Simulation summary

According to HSE06 on r²SCAN+rVV10 geometries, P_Se-substituted γ-InSe (R3m) at an P fraction of 3.12% on the Se site, 5.3×10²⁰ cm⁻³ (bulk, supercell with neutral dopants, site next to 3 In in the lower (−z) half-layer, fixed undoped r2SCAN+rVV10 lattice, Wyckoff site symmetry 3m, spin-orbit coupling omitted) (remark: not checked against measurements; another form is close in energy, and other methods may prefer it) has a Bloch character of the unfolded band at the Fermi energy of 69 %, a P contribution to the band at the Fermi level of 15 % and a replaced-atom character of the undoped band at the Fermi surface of 2.2 %.
At the TASK on r²SCAN geometries level, Sn-substituted InSb (F-43m, 6.25% Sn occupancy on the In site, 9.0×10²⁰ cm⁻³) (without spin-orbit coupling, r2SCAN+rVV10 cell size and shape kept as before doping, periodically spaced neutral dopants) (remark: not checked against measurements) shows a Bloch character of the unfolded band at the Fermi energy of 57 %, a Sn contribution to the band at the Fermi level of 13 % and a replaced-atom character of the undoped band at the Fermi surface of 3.0 %.
According to TASK on r²SCAN geometries, BAs (F-43m) with 6.25% of the B atoms replaced by Zn (2.3×10²¹ cm⁻³) (periodic dopants in charge state q = 0, undoped lattice parameters from r2SCAN, w/o SOC) (remark: not checked against measurements) has a Bloch character of the unfolded band at the Fermi energy of 66 %, a Zn contribution to the band at the Fermi level of 9.2 % and a replaced-atom character of the undoped band at the Fermi surface of 2.6 %.
According to HSE06 on r²SCAN geometries, germanium (space group Fd-3m) substitutionally doped with cadmium to 6.8×10²⁰ atoms/cm³ (1.56 atomic percent) (periodic dopants in charge state q = 0, undoped lattice parameters from r2SCAN, w/o SOC, CB edge taken as E_c(L)) (remark: not checked against measurements; the band is ill-defined at some k-points) has a Bloch character of the unfolded band at the Fermi energy of 59 %, a Cd contribution to the band at the Fermi level of 8.9 % and a replaced-atom character of the undoped band at the Fermi surface of 1.6 %.